DFT results

Fe7Co5Ni2 in P2/m
functional: PET-OMat-S (machine-learned potential)
remark: without LO-TO splitting
maximum zone-center phonon frequency (no LO-TO splitting): 284 cm-1

ordered InP0.25As0.5Sb0.25 in Amm2
functional: PET-OMat-S (machine-learned potential)
remark: without LO-TO splitting
maximum zone-center phonon frequency (no LO-TO splitting): 271 cm-1